Simulation summary

ωB97M-V//r2SCAN+rVV10 run on trimethylsilylated α-cristobalite SiO2(101) with 2.4 OSiMe3 and 2.4 OH per nm², etch step (*O)Si(CH3)3 + HF(g) + HF(g) → (*O)SiF(CH3)2 + CH4(g) + HF(g) (HF replacing CH3, with a second HF as the proton's relay), 1.63 nm² cell (remark: not checked against measurements; a better way to the gas may need less) finished: E_des,total (both gaseous products) = 0.47 eV